First-principles data

With r²SCAN, we obtain for La6Ge2RuS14 [P3] an electronic permittivity of 6.82, an ionic permittivity of 9.50, a refractive index of 2.61, a birefringence of 0.041, a reflectance below the gap of 0.199 and an electronic polarisability of 85.1 Å³ per formula unit.